Computed values

1. CdHg2Mn2O5 (R3m): HSE06 density of states within about 0.2 eV of the Fermi level 0.078 states/eV per atom, spin polarisation near the Fermi level 64.75 %, largest spin moment on one atom 4.166 μB
2. Cs2KRbAu2P2 (Pm): r²SCAN+D3(BJ)-ATM volume 31.7 Å³/atom
3. MgTiCuZn (F-43m): LDA volume 14.3 Å³/atom
4. Ba2Ag2SeTeBr2 (P4mm): PET-MAD-S 1.6+D3(BJ) (machine-learned potential) bulk modulus 34 GPa